Simulation summary

α-cristobalite SiO2(101) with 4.9 single silanols per nm², band of the C-C stretch of CH2 bonded to two C (mixed with the rock of CH2 bonded to two C; wag of CH2 bonded to two C; the highest in wavenumber of 4 such; one mode per cell) at the reacting site after the step O-H* + Ir(EtCp)(cod) → O-Ir(cod)* + EtCpH (cod = 1,5-cyclooctadiene), 1.6 nm² cell | r2SCAN+rVV10 (remark: the product may have lower forms) | d_avg of the bonds involved in the stretching mode 1.524 angstrom | axial component of the bond's Cartesian interatomic force constant 17.6 eV/Å² | weight of the assigned motion in the band 27 %